DFT results

HCl adsorbed on diamond(100)-(2×1), with one H on each dimer atom, coverage 0.99 per nm², intact by r2SCAN+rVV10 → energy cost of deforming the surface to its adsorbed geometry 0.00 eV, adsorbate distortion energy 0.00 eV, interaction energy between the deformed adsorbate and the deformed surface -0.17 eV, E_ads,nl (nonlocal dispersion part of the adsorption energy) -0.10 eV, adsorption-induced change in zero-point energy 0.02 eV, maximum adsorbate vibrational wavenumber (harmonic approximation) 2903 cm⁻¹
non-crystalline Si₃N₄ with 4.3 surface NH₂ and 4.3 surface NH per square nanometer, reaction [C6H4N3]* + Ru(tmm)(CO)3 → [C6H4N3]Ru(tmm)(CO)2* + CO (Ru(tmm)(CO)3 = tricarbonyl(trimethylenemethane)ruthenium) at a full inhibitor layer of benzotriazole (bound by benzotriazole + NH2* → C6H4N3* + NH3; 3.4 per nm²), surface cell area 1.16 nm² by ωB97M-V//r2SCAN+rVV10 (remark: not checked against measurements; from a constrained structure, not a true saddle; its edge-sharing tetrahedra may be unusually reactive; one patch of a glass that a learned potential made; the slab has a lower form) → apparent activation energy relative to the separated reactants 3.15 eV, activation energy from the adsorbed state 3.84 eV
AlN (aluminum nitride), interstitial Cl, +1 charge state, excluding phonon scattering by free carriers, isotropic average by r2SCAN + T-matrix and Boltzmann transport (remark: this method missed its lab check on dopants that give free carriers; the defect's scattering is probably a little low) → phonon thermal conductivity at 300 K and a defect density of 1 × 10¹⁷ cm⁻³ 343 W/(m K), phonon thermal conductivity at 300 K and a defect density of 1 × 10¹⁸ cm⁻³ 334 W/(m K), lattice thermal conductivity at 300 K for a defect concentration of 1 × 10¹⁹ cm⁻³ 275 W/(m K), κ_L at 300 K with 1 × 10²⁰ defects/cm³ 137 W/(m K), κ_L at 300 K with 1 × 10²¹ defects/cm³ 45.9 W/(m K)
clean NiSi(010) (Pnma setting, b the shortest axis), surface Ni atom (bonded to 5 Si, and to Mo of the adsorbate; level with the adsorbate-free surface's top heavy atom) beside reacted Mo(CO)6 (split into C5MoO5 (on Ni and Si) and CO (on Ni)), adsorbed at an areal density of 0.89/nm² by r2SCAN on r2SCAN+rVV10 geometries (remark: the thin slab distorts; the surface is metastable, as it has a lower form; other products may be lower) → ground-state QTAIM charge of Ni -0.25 e, net Bader charge of the core-ionized nickel atom, core-hole charge included 0.08 e
gaseous Ru(C6H6)(cod), name: (benzene)(1,5-cyclooctadiene)ruthenium by ωB97M-V without VV10//ωB97X-D3(BJ) (remark: not checked against measurements) → mean static electronic polarisability 27.4 Å^3
silicon (100) surface, 2×1 dimer reconstruction, with one hydrogen atom on each dimer atom, reaction Si-H* + Ru(dmpd)2 → Si-Ru(dmpd)* + Hdmpd (with further changes of bonds; Ru(dmpd)2 = bis(2,4-dimethylpentadienyl)ruthenium), surface cell area 1.18 nm² by HSE06-D3(BJ)//r2SCAN+rVV10 (remark: r2SCAN+rVV10 missed its lab check on barriers; a lower path may exist; crowded by its periodic images; the saddle may be that of another motion) → activation energy from the adsorbed state 1.44 eV, apparent activation energy relative to the separated reactants 0.71 eV
amorphous silicon oxycarbide with 9% C and without H, containing one interstitial Mo atom, charge +2, Fermi level at the gap centre, ⟨lowest-energy site⟩ averaged over the simulation cells by r2SCAN+rVV10 on r2SCAN geometries (remark: not checked against measurements; the glass is a bond-switching model) → formation energy with μ_Mo = E(bulk Mo) 4.97 eV, solution energy relative to an isolated Mo atom -1.02 eV
Ti2N in P42/mnm, Ag on N's site, rich limits set by the pure elements or spontaneous vacancies, ignoring other compounds by optB86b-vdW on r2SCAN geometries (remark: not checked against measurements) → Ag impurity formation energy in the Ti-rich limit, referenced to bulk Ag 4.69 eV, Ag impurity formation energy in the N-rich limit, referenced to bulk Ag 9.04 eV